First-principles data

Crystal & Symmetry & Functional & Result \\
\hline
VSnTlBr₆ & P312 & r²SCAN+U+rVV10 & mean net atomic charge of Tl from Bader analysis 0.72 e; mean net atomic charge of Sn from Bader analysis 1.37 e; mean net atomic charge of V from Bader analysis 1.44 e; mean net atomic charge of Br from Bader analysis -0.59 e \\
MoWErNaO₈ & I4̄ & r²SCAN & mean net atomic charge of Na from Bader analysis 0.90 e; mean net atomic charge of Er from Bader analysis 2.32 e; mean net atomic charge of W from Bader analysis 3.02 e; mean net atomic charge of Mo from Bader analysis 2.77 e; mean net atomic charge of O from Bader analysis -1.13 e \\
LaPd4Cu2Al & R-3m & r²SCAN & mean net atomic charge of La from Bader analysis 1.54 e; mean net atomic charge of Pd from Bader analysis -0.89 e; mean net atomic charge of Cu from Bader analysis 0.06 e; mean net atomic charge of Al from Bader analysis 1.91 e \\
Li₂FrI₃ & P4̄m2 & r²SCAN+rVV10 & mean net atomic charge of Fr from Bader analysis 0.81 e; mean net atomic charge of Li from Bader analysis 0.89 e; mean net atomic charge of I from Bader analysis -0.87 e \\